Computed values

[r²SCAN+U] FrMnF3 [P63/mmc]: largest atomic magnetic moment = 4.28 Bohr magnetons, μ0M = 0.00 T, energy advantage of parallel spin alignment over the best alternative arrangement = -13 meV per magnetic atom
[r2SCAN meta-GGA] half-Heusler MnPdTe: largest atomic magnetic moment = 4.36 Bohr magnetons, μ0M = 0.00 T, magnitude of the spin polarization at the Fermi level = 0.0 %, energy advantage of parallel spin alignment over the best alternative arrangement = -15 meV per magnetic atom
[r²SCAN+U] CrFe2Mn3O8 [#160] (remark: the magnetic order is undecided): largest atomic magnetic moment = 4.08 Bohr magnetons, μ0M = 0.98 T, energy advantage of parallel spin alignment over the best alternative arrangement = -143 meV per magnetic atom
[r²SCAN+U] CaF5NaV [#12]: largest atomic magnetic moment = 2.23 Bohr magnetons, μ0M = 0.00 T, energy advantage of parallel spin alignment over the best alternative arrangement = -56.9 meV per magnetic atom
[r²SCAN+U] FeSbO4 [P21/c]: largest atomic magnetic moment = 4.03 Bohr magnetons, μ0M = 0.00 T, energy advantage of parallel spin alignment over the best alternative arrangement = -80 meV per magnetic atom
[r²SCAN+U] NaNi2AlO4 [Cmmm]: largest atomic magnetic moment = 1.66 Bohr magnetons, μ0M = 0.00 T, energy advantage of parallel spin alignment over the best alternative arrangement = -105.8 meV per magnetic atom
[r²SCAN+U] Co2O12Si5 [#23]: largest atomic magnetic moment = 2.50 Bohr magnetons, μ0M = 0.00 T, energy advantage of parallel spin alignment over the best alternative arrangement = -13 meV per magnetic atom
[r²SCAN+U] Fe3Li2O12Te2 [#1] (remark: the magnetic order is undecided): largest atomic magnetic moment = 3.98 Bohr magnetons, μ0M = 0.23 T
[r2SCAN meta-GGA] Mn2NiGe2 [Pnma]: largest atomic magnetic moment = 3.56 Bohr magnetons, μ0M = 0.00 T, magnitude of the spin polarization at the Fermi level = 0.0 %, energy advantage of parallel spin alignment over the best alternative arrangement = -4.1 meV per magnetic atom
[DFT (PBE)] Ga2MnS4 [#82]: largest atomic magnetic moment = 4.04 Bohr magnetons, μ0M = 0.00 T, energy advantage of parallel spin alignment over the best alternative arrangement = -8 meV per magnetic atom
[r2SCAN meta-GGA] MnOs2V [#225]: largest atomic magnetic moment = 3.41 Bohr magnetons, μ0M = 0.83 T, magnitude of the spin polarization at the Fermi level = 66 %, energy advantage of parallel spin alignment over the best alternative arrangement = 21.5 meV per magnetic atom
[r2SCAN meta-GGA] CeFe2Ni2Si [Cmmm]: largest atomic magnetic moment = 2.69 Bohr magnetons, μ0M = 0.00 T, magnitude of the spin polarization at the Fermi level = 0.0 %
[r²SCAN+U+rVV10] Cs3F9Mn2 [#5] (remark: the magnetic order is undecided): largest atomic magnetic moment = 3.21 Bohr magnetons, μ0M = 0.37 T, energy advantage of parallel spin alignment over the best alternative arrangement = 0.0 meV per magnetic atom
[r2SCAN meta-GGA] B4CrZr [#65]: largest atomic magnetic moment = 1.30 Bohr magnetons, μ0M = 0.00 T, magnitude of the spin polarization at the Fermi level = 0.0 %, energy advantage of parallel spin alignment over the best alternative arrangement = -27 meV per magnetic atom
[r2SCAN meta-GGA] Ga4MnW [#181]: largest atomic magnetic moment = 3.38 Bohr magnetons, μ0M = 0.39 T, magnitude of the spin polarization at the Fermi level = 75 %, energy advantage of parallel spin alignment over the best alternative arrangement = 19 meV per magnetic atom
[r²SCAN+rVV10] K2CrCl4 [C2/m]: largest atomic magnetic moment = 3.42 Bohr magnetons, μ0M = 0.00 T, energy advantage of parallel spin alignment over the best alternative arrangement = -5.2 meV per magnetic atom